Simulation summary

With r²SCAN+rVV10, we obtain for α-cristobalite SiO₂(101) (4.9 single silanols nm⁻²) following replacement of 0.6 OH nm⁻² by Cl (simulation cell with a 1.63 nm² cross-section parallel to the surface) (remark: from a provisional projection) a mean Cl-Si ICOHP for added Cl bonded to 1 Si of -7.87 eV and an average Cl–Si ICOBI of added Cl atoms coordinated to 1 Si of 0.86.